DFT results

Al1 Co2 Fe1 (Fm-3m), Ti atom occupying an Al lattice site, 1 in 8
functional: DFT (PBEsol)
substitution energy: 0.45 eV

ordered Mg0.5Zn0.5S (Pna21), Se atom occupying a S lattice site (site 2 of 2), 1 in 16
functional: DFT (PBEsol)
substitution energy: 0.41 eV